Computed values

GaN (gallium(III) nitride), B_Ga-Be_i pair, charge +1, spin 1/2, about Cs symmetry, nucleus: Ga with 4 N at 1.93 to 2.08 Å, 2.5 Å from the atom with the most spin, mean of 2 alike / r2SCAN on HSE06 geometries (remark: this charge is never the stable one; the isotropic part lacks core polarization; in a test radical the isotropic part was over 25% off the all-electron value) / gallium-69 contact hyperfine constant -70.5 MHz / Ga-69 dipolar hyperfine constant A_dip (A∥ = A_iso + 2A_dip) 9.58 MHz